First-principles data

CNMe adsorbed on α-cristobalite SiO2(101) with 4.9 single silanols per nm², coverage 0.61 per nm², intact by r2SCAN+rVV10 -> min. nonbonded d(C···H), C in adsorbate, H in surface 1.91 Å, maximum adsorption-induced C–N bond length change -0.007 Å, maximum adsorption-induced C–H bond length change 0.001 Å